First-principles data

scalar-relativistic CCSD(T) run on isolated Si⁰–Mo⁰ atom pair, most stable electronic state found, E = 0 for the dissociated atoms (remark: not checked against measurements; less sure, as one determinant describes the pair poorly) finished: interaction energy (1.3 Å apart) = 26.79 eV
scalar-relativistic ωB97M-V run on isolated Br⁰–Os⁰ atom pair, most stable electronic state found, E = 0 for the dissociated atoms (remark: not checked against measurements) finished: interaction energy (0.35 Å apart) = 9070.6 eV, interaction energy (0.4 Å apart) = 6218.7 eV, interaction energy (0.45 Å apart) = 4389.2 eV, interaction energy (0.5 Å apart) = 3135.2 eV, interaction energy (0.6 Å apart) = 1640.0 eV, interaction energy (0.7 Å apart) = 922.7 eV